Computed values

PBE gives Co2Ni2GeSi3 (space group Pm) (+2% uniaxial strain along [001]) an electronic density of states near the Fermi level (within about 0.2 eV) of 0.354 states/eV per atom. PBEsol predicts that a 2D slab of WSeTe (isotropic in-plane strain of +2.4%) has a strain energy per atom of 14.58 meV atom⁻¹ and an average in-plane stress σ<sub>2D</sub> (+ tensile, − compressive) of 2.839 N/m.